First-principles data

Formula  Case  Functional  Remark  Result
antiparallel bilayer HfS2 with AbC AcB stacking  stacking order: bottom → top, anions: uppercase  rev-vdW-DF2  not checked against measurements  calculated band gap 1.1 eV
polar orthorhombic (Pca21) ZrO2 with Y on 6.25% of the cation sites, compensating vacancies on 1.56% of the O sites and uncompensated vacancies on 1.56% of the O sites  stress-free, one quasi-random Zr30Y2O62 cell  HSE06  not checked against measurements  calculated band gap (counting any defect levels) 2.2 eV
polar orthorhombic ZrO2 (space group 29) with a cation-site Ce fraction of 12.5%  (111) film, equibiaxial strain -2%, one SQS realization, cell contents Zr28Ce4O64  PBEsol  not checked against measurements  calculated band gap (counting any defect levels) 2.1 eV
wurtzite AlN containing 16.7 at.% lutetium relative to total cations  (0001) film, -1% biaxial strain, one Al40Lu8N48 SQS, lowest-barrier unconstrained switching path found, 48 f.u.  HSE06 on r2SCAN+rVV10 geometries  -  calculated band gap (at the transition state) 4.3 eV
rutile (100) TiO2/SiO2 SL  1 and 1 cation planes in turn, stress-free, space group Cmmm  LDA  not checked against measurements  calculated band gap 1.0 eV
wurtzite AlN with Zn on 8.33% of the cation sites and V on 4.17% of the cation sites  stress-free, one quasi-random Al42Zn4V2N48 cell, lowest unconstrained path found for polarization reversal in 48 formula units  HSE06 on r2SCAN+rVV10 geometries  -  calculated band gap (at the transition state) 2.4 eV
yttrium-doped AlN, rocksalt phase, doping level 33.3% of cation sites  zero stress, one Al32Y16N48 special quasirandom structure (SQS)  PBEsol  the same calculation in HSE06 missed its lab check  calculated band gap (counting any defect levels) 1.6 eV
4-formula-unit SrTiO3 perovskite supercell with 1 Zr substituted for Ti  film orientation: (001), biaxial strain: -1%, SG: P1  HSE06 on r2SCAN+rVV10 geometries  not checked against measurements; for one orientation of the dopants  calculated band gap 3.6 eV
zinc blende Ga0.75Sc0.25N with La on 16.7% of the cation sites  stress-free, one quasi-random Ga28Sc12La8N48 cell  HSE06 on r2SCAN+rVV10 geometries  this method missed its lab check  calculated band gap (counting any defect levels) 2.8 eV
O-deficient, Yb-doped monoclinic ZrO2 (P21/c), 12.5% of cation sites holding Yb and 3.12% of O sites empty for charge neutrality  zero stress, one Zr28Yb4O62 special quasirandom structure (SQS)  r2SCAN  not checked against measurements; 4f levels left out  calculated band gap (counting any defect levels) 3.9 eV
polar orthorhombic (Pca21) Hf0.5Zr0.5O2  (111) film at 0% biaxial strain, one quasi-random Hf16Zr16O64 cell  PBEsol  not checked against measurements  calculated band gap 4.0 eV
wurtzite GaN with Zn on 16.7% of the cation sites and Ti on 16.7% of the cation sites  (0001) film at -2% biaxial strain, one quasi-random Ga32Zn8Ti8N48 cell  HSE06 on r2SCAN+rVV10 geometries  this method missed its lab check  calculated band gap (counting any defect levels) 2.3 eV
Ga-substituted rutile TiO2 (8-f.u. supercell, 4 Ga_Ti, 2 oxygen vacancies)  relaxed to zero stress, lowest-energy configuration sampled, SG P1  DD-PBE0 on r2SCAN+rVV10 geometries  not checked against measurements; the rutile cell is probably only metastable  calculated band gap 4.1 eV
ZrO2, tetragonal, S.G. P42/nmc, cation sites 3.12% Ba and 6.25% Ta  zero stress, one Zr29Ta2BaO64 special quasirandom structure (SQS)  HSE06  not checked against measurements; the tetragonal cell is distorted, and is tetragonal only on average  calculated band gap (counting any defect levels) 5.5 eV
rocksalt CaO  stress-free, space group Fm-3m  HSE06 on r2SCAN+rVV10 geometries  not checked against measurements  calculated band gap 5.3 eV
P42/nmc tetragonal HfO2:(Sc,F), Sc on 12.5% of cation sites, F on 6.25% of anion sites  zero stress, one Hf28Sc4O60F4 special quasirandom structure (SQS)  HSE06 on r2SCAN+rVV10 geometries  not checked against measurements; the tetragonal cell is distorted, and is tetragonal only on average  calculated band gap (counting any defect levels) 6.1 eV